First-principles data

Crystal  System  Method  Remark  ΔE$_{rel}$ at q = +1, initial geometry q = 0 [eV]  Huang–Rhys factor in charge state +1, starting from the geometry of charge state 0
monoclinic HfO$_2$  H at an interstitial site complexed with La at the Hf position, total spin moment of 1 μB in the +1 charge state and 0 μB in the 0 charge state, with a metastable structure in the 0 charge state  DFT (r2SCAN)  one charge would lose its carrier to a band; from an extrapolated curve; such values missed their lab check  0.97  37